First-principles data

r2SCAN gives a neutral vacant Pd site (VPd) in monoclinic Y2Pd2Ga3 (C2/m) (28-site supercell) an average displacement of first-nearest-neighbor atoms away from the defect site of -0.025 Å and a displacement d_max of the most displaced host atom of 0.202 Å.

r2SCAN predicts that a neutral vacant Ga site (VGa) in tetragonal Y2ScGaN (P4/mmm) (30-site supercell) has an average displacement of first-nearest-neighbor atoms away from the defect site of 0.050 Å and a displacement d_max of the most displaced host atom of 0.543 Å.

r2SCAN predicts that a neutral P-on-Sb antisite (site 1 of 2) in Al8PAs5Sb2 (Pm) (48-atom cell) has an average displacement of first-nearest-neighbor atoms away from the defect site of -0.208 Å and a displacement d_max of the most displaced host atom of 0.225 Å.

r2SCAN gives a neutral vacant Mg site (VMg) in cubic Mg2Sc6C (Fm-3m) (36-site supercell) an average displacement of first-nearest-neighbor atoms away from the defect site of 0.031 Å and a displacement d_max of the most displaced host atom of 0.060 Å.

r2SCAN predicts that a neutral Ag-on-Mg antisite defect (AgMg) (site 2 of 2) in hexagonal Mg2Ag3Cd3 (P-6m2) (24-site supercell) has an average displacement of first-nearest-neighbor atoms away from the defect site of -0.011 Å and a displacement d_max of the most displaced host atom of 0.040 Å.

HSE06 predicts that a neutral vacant Se site (VSe) (site 1 of 4) in orthorhombic Mg2PbSnSe4 (Pmm2) (32-site supercell) has an average displacement of first-nearest-neighbor atoms away from the defect site of 0.009 Å and a displacement d_max of the most displaced host atom of 0.436 Å.

r2SCAN gives a neutral vacant Ti site (VTi) (site 1 of 4) in monoclinic Ti4Pt4Ge3Si (Cm) (36-site supercell) an average displacement of first-nearest-neighbor atoms away from the defect site of -0.007 Å and a displacement d_max of the most displaced host atom of 0.097 Å.

r2SCAN gives a neutral Na-on-Sn antisite defect (NaSn) in cubic Na10SrSn12 (I-43m) (46-site supercell) an average displacement of first-nearest-neighbor atoms away from the defect site of 0.219 Å and a displacement d_max of the most displaced host atom of 0.835 Å.